{"formula": "SrNi2Al9", "sg": "P6/mmm, No. 191", "xc": "HSE06", "density of states N(E) averaged over approximately EF ± 0.4 eV [states/eV per atom]": 0.261}
{"formula": "La2Hf", "sg": "Immm", "xc": "LAK", "density of states N(E) averaged over approximately EF ± 0.4 eV [states/eV per atom]": 1.383}
{"formula": "MgLaRh4", "sg": "F-43m", "case": "neutral Rh vacancy, 24-atom cell", "xc": "r2SCAN", "density of states N(E) averaged over approximately EF ± 0.4 eV [states/eV per atom]": 0.847}
{"formula": "Y3Se2", "sg": "P-3m1, No. 164", "case": "substitutional Te impurity at the Se site (Te_Se), 1 of 14 replaced", "xc": "HSE06", "density of states N(E) averaged over approximately EF ± 0.4 eV [states/eV per atom]": 0.572}
{"formula": "AgCuGa", "sg": "P-6m2, No. 187", "xc": "r²SCAN+D3(BJ)", "density of states N(E) averaged over approximately EF ± 0.4 eV [states/eV per atom]": 0.274}
{"formula": "CrPt4Cu3", "sg": "C2/m, No. 12", "case": "substitutional Au impurity at the Cu site (Au_Cu) (next to 4 Cr and 8 Pt), 1 of 12 replaced", "xc": "PBEsol", "density of states N(E) averaged over approximately EF ± 0.4 eV [states/eV per atom]": 0.756, "net μ_spin per cell [Bohr magnetons]": 10.94, "highest spin magnetic moment among all atomic sites [Bohr magnetons]": 2.493}
{"formula": "Zr2TiAl3", "sg": "P63/mmc, No. 194", "case": "neutral Zr on the Al site (Zr_Al), simulation box of 36 atoms", "xc": "HSE06", "remark": "doubtful: the average over energy may be far from the value at the Fermi level itself, and can even change the other way", "density of states N(E) averaged over approximately EF ± 0.4 eV [states/eV per atom]": 0.617}
{"formula": "La3Pt2NiIn3", "sg": "P31m", "case": "neutral In vacancy, 27-atom cell", "xc": "SOGGA", "remark": "doubtful: the average over energy may be far from the value at the Fermi level itself, and can even change the other way", "density of states N(E) averaged over approximately EF ± 0.4 eV [states/eV per atom]": 0.702}
{"formula": "infinite-layer SrCuO2", "sg": "P4/mmm, No. 123", "case": "substitutional Pt impurity at the Cu site (Pt_Cu), 1 of 8 replaced", "xc": "PBEsol", "density of states N(E) averaged over approximately EF ± 0.4 eV [states/eV per atom]": 0.335}
{"formula": "Ta2NiAl3", "sg": "R-3m, No. 166", "xc": "optB88-vdW", "density of states N(E) averaged over approximately EF ± 0.4 eV [states/eV per atom]": 0.566}
{"formula": "silver indium diselenide", "sg": "R-3m, No. 166", "case": "substitutional Si impurity at the Ag site (Si_Ag), 1 of 7 replaced", "xc": "PBEsol", "density of states N(E) averaged over approximately EF ± 0.4 eV [states/eV per atom]": 0.200}
{"formula": "ScPd2In2", "sg": "P-3m1, No. 164", "case": "neutral Sc on the In site (Sc_In), simulation box of 30 atoms", "xc": "r2SCAN", "density of states N(E) averaged over approximately EF ± 0.4 eV [states/eV per atom]": 0.371}
{"formula": "HfTaGe", "sg": "I4/mmm, No. 139", "case": "substitutional Zr impurity at the Hf site (Zr_Hf), 25% Zr-doped", "xc": "r2SCAN", "density of states N(E) averaged over approximately EF ± 0.4 eV [states/eV per atom]": 0.433}
{"formula": "LiY3", "sg": "P63/mmc, No. 194", "xc": "r2SCAN", "density of states N(E) averaged over approximately EF ± 0.4 eV [states/eV per atom]": 1.547}
{"formula": "Ge2SbSe3", "sg": "P-1, No. 2", "case": "substitutional As impurity at the Ge site (As_Ge) (3-fold site), 1 of 12 replaced", "xc": "r²SCAN+rVV10", "density of states N(E) averaged over approximately EF ± 0.4 eV [states/eV per atom]": 0.195}
{"formula": "AgAl", "sg": "Fd-3m, No. 227", "case": "substitutional In impurity at the Al site (In_Al), 1 of 16 replaced", "xc": "r2SCAN", "density of states N(E) averaged over approximately EF ± 0.4 eV [states/eV per atom]": 0.326}
{"formula": "SrZn3Ga", "sg": "I4mm, No. 107", "case": "neutral Zn vacancy defect (Vac_Zn) (4-fold site), simulation box of 25 atoms", "xc": "HSE06", "density of states N(E) averaged over approximately EF ± 0.4 eV [states/eV per atom]": 0.390}
{"formula": "La2Co3RhPt6", "sg": "C2/m, No. 12", "xc": "r2SCAN", "remark": "not the ground state", "density of states N(E) averaged over approximately EF ± 0.4 eV [states/eV per atom]": 0.613, "spin polarization near EF [%]": -30.70, "G_VRH [GPa]": 54.71, "Young's modulus E in the Hill approximation [GPa]": 147.7, "highest spin magnetic moment among all atomic sites [Bohr magnetons]": 2.176, "E_mix (ref. LaRh2Pt3 and LaCo2Pt3, both Cmmm) [meV per atom]": 4.761}
{"formula": "Nb2C", "sg": "P-3m1", "case": "Zr substituting for Nb, 1 in 18", "xc": "r2SCAN", "density of states N(E) averaged over approximately EF ± 0.4 eV [states/eV per atom]": 0.453}
{"formula": "RuRh4Pt7", "sg": "P-3m1, No. 164", "xc": "HSEsol+SOC", "density of states N(E) averaged over approximately EF ± 0.4 eV [states/eV per atom]": 1.037}
{"formula": "TaMo4CN4", "sg": "P3m1, No. 156", "case": "neutral N vacancy defect (Vac_N) (site 3 of 4), simulation box of 40 atoms", "xc": "r2SCAN", "density of states N(E) averaged over approximately EF ± 0.4 eV [states/eV per atom]": 0.359}
{"formula": "Hf3Zr3FeBi2", "sg": "P-62m", "case": "Ta substituting for Zr, 11.1% Ta", "xc": "HSE06", "density of states N(E) averaged over approximately EF ± 0.4 eV [states/eV per atom]": 0.467}
{"formula": "Ge5Se3S3", "sg": "Cm, No. 8", "xc": "r2SCAN", "density of states N(E) averaged over approximately EF ± 0.4 eV [states/eV per atom]": 0.351}
{"formula": "BaBi4O6Br2", "sg": "I4/mmm, No. 139", "case": "substitutional Cl impurity at the O site (Cl_O) (next to 2 Bi), 1 of 12 replaced", "xc": "PBEsol+D3(BJ)", "remark": "doubtful", "density of states N(E) averaged over approximately EF ± 0.4 eV [states/eV per atom]": 0.083}
{"formula": "ditantalum silicide", "sg": "I4/mcm, No. 140", "case": "substitutional W impurity at the Si site (W_Si), 1 of 8 replaced", "xc": "MS-B86bl", "density of states N(E) averaged over approximately EF ± 0.4 eV [states/eV per atom]": 0.690}
{"formula": "Zr4V3N7", "sg": "R3m, No. 160", "case": "substitutional Sc impurity at the Zr site (Sc_Zr) (site 2 of 4), 8.33% Sc-doped", "xc": "HISS", "remark": "doubtful: the cell isn't fully relaxed", "density of states N(E) averaged over approximately EF ± 0.4 eV [states/eV per atom]": 0.140}
{"formula": "rock-salt titanium mononitride", "sg": "Fm-3m, No. 225", "xc": "r²SCAN+D3(BJ)-ATM", "density of states N(E) averaged over approximately EF ± 0.4 eV [states/eV per atom]": 0.405}
{"formula": "Ta3Mo", "sg": "Immm, No. 71", "case": "neutral Mo vacancy defect (Vac_Mo), simulation box of 36 atoms", "xc": "PBEsol", "density of states N(E) averaged over approximately EF ± 0.4 eV [states/eV per atom]": 0.957}
{"formula": "Au8Sn", "sg": "I4/mmm", "xc": "SCAN", "density of states N(E) averaged over approximately EF ± 0.4 eV [states/eV per atom]": 0.322}
{"formula": "YScPt2", "sg": "Fm-3m, No. 225", "case": "substitutional Hf impurity at the Sc site (Hf_Sc), 1 of 8 replaced", "xc": "HSE06", "density of states N(E) averaged over approximately EF ± 0.4 eV [states/eV per atom]": 0.457}
{"formula": "Sc4CS3", "sg": "I4/mmm, No. 139", "xc": "vdW-DF2", "density of states N(E) averaged over approximately EF ± 0.4 eV [states/eV per atom]": 0.384}
{"formula": "Ag2InSe2S", "sg": "Cc", "xc": "r2SCAN", "density of states N(E) averaged over approximately EF ± 0.4 eV [states/eV per atom]": 0.524}